Calculated properties

1. CdGeI4 (space group Pm), sheet, 3 layers: MACE-MPA-0+D3(BJ) (machine-learned potential) cleavage energy 0.21 J m-2
2. orthorhombic WMo₂ReSe₈ (space group Imm2), point defect P(Se) (site 3 of 4), 6.25% P: PBE+D3(BJ) DOS near EF (about ±0.4 eV) 0.217 states/eV per atom
3. orthorhombic NbTiO₄ (space group Cmmm), (010) face, 6.8 Å film: DFT-PBE mean nearest-neighbour distance 1.921 Å, slab thickness between the outermost nuclei 6.245 Å, shortest nearest-neighbor distance 1.867 Å
4. Pt2GeSi (space group Pmn21), (100) surface, 7.3 Å film: DFT-PBE mean nearest-neighbour distance 2.421 Å, slab thickness between the outermost nuclei 5.888 Å, shortest nearest-neighbor distance 2.358 Å
5. h-MgO (space group P63/mmc): DFT-PBEsol (remark: doubtful: it includes the strain energy of another functional's geometry) E_form -2.72 eV/atom; vs experiment: MgO (Fm-3m): formation enthalpy -3.118 eV/atom
6. MgZn2O3 (space group P2/m), neutral H interstitial, 48-atom cell, from the pure elements: DFT-PBEsol (remark: doubtful: it includes the strain energy of another functional's geometry) E_f 1.57 eV
7. tetragonal InAlP₂ (space group P-4m2), (100) face, 18.0 Å film: DFT-PBEsol E_surf 0.82 J m-2
8. tetragonal RuFe₂Ni (space group P4/mmm): DFT-PBE elastic tensor component C12 186.5 GPa, elastic tensor component C13 128.8 GPa, elastic tensor component C33 127.3 GPa, elastic tensor component C44 94.48 GPa, maximum site-projected spin moment 2.708 μ_B
9. tetragonal LiO₄I (space group I4₁/a): MACE-MPA-0+D3(BJ) (machine-learned potential) (remark: doubtful: it relaxed to a cell whose proportions differ from the given one's by over 8%; without LO-TO splitting) highest Γ-point phonon frequency 766 1/cm
10. rhombohedral CdHgS₂ (space group R3m): DFT-PBEsol lattice parameter a 4.144 Å, c lattice constant 20.25 Å, density ρ 6.237 g/cm3, mean nearest-neighbour distance 2.529 Å, shortest nearest-neighbor distance 2.523 Å
11. tetragonal Cd₃SSe₂ (space group I-4m2), (100) face, 8.6 Å film: DFT-r2SCAN E_surf 0.38 J m-2
12. tetragonal Nb₂HfO₆ (space group P4₂/mnm), point defect V(Nb)⁰, 36-atom cell, from the pure elements: PET-OMat-S (machine-learned potential) E_f 1.53 eV